Simulation summary

According to r²SCAN+rVV10, Ni₂Pd₂In₅Bi intermetallic in P3m1 has a volume of 19.4 Å³ per atom.